Calculated properties

InScAl₂O₆ (No. 14), (001) surface, 10.3 Å thick by GGA-PBEsol -> electron affinity 5.3 eV
Ga2TeSe (P3m1), sheet, 2 layers by HSE06@PBE -> electron affinity 3.7 eV
Mg₅Se₂Te₃ (No. 12), (100) surface, 18.3 Å thick by GGA-PBE -> electron affinity 4.0 eV
Ge₂Si₃ (No. 12), (001) surface, d_slab = 16.1 Å, hydrogen termination by HSE06@PBE -> electron affinity 3.5 eV